1T-ZrS2 monolayer, free-standing, with adjacent upper-face and lower-face S vacancies at minimum separation and one Hf atom, landing site, 46 atoms in the sheet supercell; r²SCAN+rVV10; ε_HOMO relative to E_vac on the atom's side -5.27 eV; E_LUMO vs. vacuum level on the side with the atom -5.07 eV
one Li atom on suspended single-layer 1H-WS2 with a pair of neighbouring V_S in the upper face, adatom arriving from the upper side, at its relaxed position, 79-atom periodic layer; HSE06+rVV10 on r²SCAN+rVV10 geometries; ε_HOMO relative to E_vac on the atom's side -5.01 eV; E_LUMO vs. vacuum level on the side with the atom -4.11 eV
single Y adatom on a free-standing h-BN monolayer containing a single N vacancy, adatom arriving from the upper side, at its relaxed position, 71-atom periodic layer; r²SCAN+rVV10; ε_HOMO relative to E_vac on the atom's side -3.40 eV; E_LUMO vs. vacuum level on the side with the atom -2.61 eV
single Hf atom on freestanding 1T-HfS2 monolayer with one S vacancy in the top S layer, adatom arriving from the upper side, at its relaxed position, 47-atom periodic layer; r²SCAN+rVV10; ε_HOMO relative to E_vac on the atom's side -4.95 eV; E_LUMO vs. vacuum level on the side with the atom -4.54 eV
one Ti atom on suspended single-layer 1H-MoS2 with two vertically aligned S vacancies, one per face, landing site, 79 atoms in the sheet supercell; r²SCAN+rVV10; ε_HOMO relative to E_vac on the atom's side -5.63 eV; E_LUMO vs. vacuum level on the side with the atom -4.43 eV
isolated Nb atom on substrate-free 1H-WS2 single layer with two side-by-side through-thickness S divacancies, landing site, 77 atoms in the sheet supercell; HSE06+rVV10 on r²SCAN+rVV10 geometries; ε_HOMO relative to E_vac on the atom's side -5.20 eV; E_LUMO vs. vacuum level on the side with the atom -4.39 eV
Pd on free-standing 1L h-BN with a V_B under +2% biaxial strain (tensile), landing site, 71 atoms in the sheet supercell; r²SCAN+rVV10; ε_HOMO relative to E_vac on the atom's side -4.66 eV; E_LUMO vs. vacuum level on the side with the atom -4.20 eV
isolated In atom on a suspended pristine 1T-HfSe2 monolayer, landing site, 48 atoms in the sheet supercell; r²SCAN+rVV10 (remark: the spin state depends on the k-mesh); ε_HOMO relative to E_vac on the atom's side -4.62 eV; E_LUMO vs. vacuum level on the side with the atom -4.55 eV
one Pd atom on suspended single-layer 1H-MoS2 with a vacancy cluster of one Mo plus three nearest-neighbour S atoms, cut from the top face, adatom arriving from the upper side, at its relaxed position, 77-atom periodic layer; r²SCAN+rVV10; ε_HOMO relative to E_vac on the atom's side -5.79 eV; E_LUMO vs. vacuum level on the side with the atom -5.42 eV
one Au atom on free-standing monolayer 1H-MoSe2 with a vacancy of one Mo and all its six Se neighbours, where it lands, in a periodic sheet of 74 atoms; r²SCAN+rVV10 (remark: the spin state depends on the k-mesh); ε_HOMO relative to E_vac on the atom's side -5.44 eV; E_LUMO vs. vacuum level on the side with the atom -5.17 eV
isolated Zr atom on free-standing monolayer 1H-MoS2 with one ring bounded by three vacant S columns, landing site, 75 atoms in the sheet supercell; r²SCAN+rVV10; ε_HOMO relative to E_vac on the atom's side -5.40 eV; E_LUMO vs. vacuum level on the side with the atom -4.88 eV
one nickel atom on an unsupported, defect-free monolayer of GaS, landing site, 64 atoms in the sheet supercell; r²SCAN+rVV10; ε_HOMO relative to E_vac on the atom's side -5.95 eV; E_LUMO vs. vacuum level on the side with the atom -3.75 eV